r2SCAN + SOC run on PtTi₃S₈ [R3̄m, #166], holes in the valence band (remark: The undoped crystal's own electrons and holes change the coefficient by 10 μV/K or more up to 10¹⁹ per cm³ at 600 K and up to 10²⁰ at 900 K, and the second set's often at heavier doping and lower temperature too. Those values hang on the gap, and on giving electrons and holes the same relaxation time. r2SCAN usually makes a gap too narrow. HSE06 gives these bands a gap of 0.74 eV) finished: Seebeck coefficient at 300 K (doping 1e+18 per cm³) = 428 μV/K, Seebeck coefficient at 300 K (doping 1e+19 per cm³) = 249 μV/K, Seebeck coefficient at 300 K (doping 1e+20 per cm³) = 119 μV/K, Seebeck coefficient at 300 K (doping 1e+21 per cm³) = 42 μV/K
DFT (r2SCAN) run on Al₂GeO₄(OH)₂ [C2/c, #15] finished: mean phonon frequency (Al) = 428 cm-1, mean phonon frequency (Ge) = 304 cm-1, mean phonon frequency (O) = 516 cm-1, mean phonon frequency (H) = 1653 cm-1